Computed values

ordered Rb1.5K0.5NaBi (P3m1, no. 156) (absolute temperature 300 K) was studied in r2SCAN+rVV10, where its median mean free path of heat-carrying phonons equals 17 nm, its median vg (heat carriers) equals 1.4 km/s and its median τph (heat carriers) equals 12 ps.
Within DFT-r2SCAN, Tm2CuB4O10 (P21/c) (at 600 K) is found to have a median mean free path of heat-carrying phonons of 26 nm, a median vg (heat carriers) of 3.4 km/s and a median τph (heat carriers) of 7.4 ps.